Simulation summary

Compound, Case, Method, Remark, Result
reaction of H2O2 with GeHF(SiH3)2 in water to give H2O and GeF(OH)(SiH3)2, "undissociated molecules at 1 mol/L in pure water, no explicit solvent", LC-ωPBE-D3(BJ)/SMD//B3LYP-D4, checked against only a few measurements, Gibbs free energy of reaction at 25 °C -372.0 kJ mol⁻¹
solution reaction HF + Si(OH)3(NHSi(OH)3) → Si(OH)3(NH2) + SiF(OH)3 (solvent: water), "undissociated molecules at 1 mol/L in pure water, no explicit solvent", ωB97M-V/SMD//B3LYP-D4, checked against only a few measurements; the continuum hydrates HF too weakly, Gibbs free energy of reaction at 25 °C -75.5 kJ mol⁻¹; reaction electronic energy -60.1 kJ mol⁻¹
aqueous reaction HF + H10O7Si5 (SMILES O[Si]1(O)O[SiH2]O[SiH2]O[SiH2]O[SiH2]O1) → SiF(OH)2(OSiH2OSiH2OSiH2OSiH2OH), "undissociated molecules at 1 mol/L in pure water, no explicit solvent", ωB97M-V/SMD//B3LYP-D4, checked against only a few measurements; the continuum hydrates HF too weakly, Gibbs free energy of reaction at 25 °C -9.8 kJ mol⁻¹; reaction electronic energy -48.4 kJ mol⁻¹
forward reaction of the aqueous equilibrium Si(OH)2(CH3)(OSi(OH)3) + H2O ⇌ Si(OH)3(CH3) + Si(OH)4, "undissociated molecules at 1 mol/L in pure water, no explicit solvent", DLPNO-CCSD(T)/CBS//B3LYP-D4 plus ωB97M-V/SMD solvation, checked against only a few measurements, Gibbs free energy of reaction at 25 °C 5.7 kJ mol⁻¹
H2SO4 + Si(OH)2(OSiH3)2 → Si(OH)2(OSiH3)(OS(O)2(OH)) + SiH3(OH) in water, "undissociated molecules at 1 mol/L in pure water, no explicit solvent", LC-ωPBE-D3(BJ)/SMD//B3LYP-D4, checked against only a few measurements, Gibbs free energy of reaction at 25 °C 21.7 kJ mol⁻¹
reaction of SiF(CH2SiH3)3 with H2O in water to give SiH3(CH3) and SiF(OH)(CH2SiH3)2, "undissociated molecules at 1 mol/L in pure water, no explicit solvent", ωB97M-V/C-PCM//B3LYP-D4, checked against only a few measurements, Gibbs free energy of reaction at 25 °C -104.1 kJ mol⁻¹
the aqueous reaction NH3 + Ta(O)(OH)2(OTa(O)(OH)2) → Ta(O)(OH)2(NH2) + Ta(O)(OH)3, "undissociated molecules at 1 mol/L in pure water, no explicit solvent", PBE0-D3(BJ)/SMD//B3LYP-D4, checked against only a few measurements, Gibbs free energy of reaction at 25 °C 58.4 kJ mol⁻¹
solution reaction H2O2 + Zr(OH)3(OZr(OH)3) → Zr(OH)3(OOH) + Zr(OH)4 (solvent: water), "undissociated molecules at 1 mol/L in pure water, no explicit solvent", DLPNO-CCSD(T)/CBS//B3LYP-D4 plus ωB97M-V/SMD solvation, checked against only a few measurements, Gibbs free energy of reaction at 25 °C 5.0 kJ mol⁻¹